Simulation summary

compound & case & theory & remark & onset of the O K-edge absorption (where the cross-section reaches 0.25 Mb) [eV] & centroid of the O K-edge absorption (over 528 to 548 eV) [eV] & peak energy of the O K-edge absorption (1st of 4 peaks) [eV] & peak energy of the O K-edge absorption (2nd of 4 peaks) [eV] & peak energy of the O K-edge absorption (3rd of 4 peaks) [eV] & peak energy of the O K-edge absorption (4th of 4 peaks) [eV] \\
\hline
a-InGaZnO$_{4}$ at a low density of 4.75 g/cm³ & O atom (neighbours Ga at 1.82 Å (which has 4 O), Zn at 1.92 Å (4 O), In at 2.05 Å (5 O)), quenched sample no. 3, free of defects, convolved with a 1 eV broadening function, energies calibrated on the observed peak of ZnO & r2SCAN with a full core hole & such values missed their lab check; a learned potential made the glass & 531.98 & 538.88 & 535.1 & 536.9 & 543.5 & 545.4 \\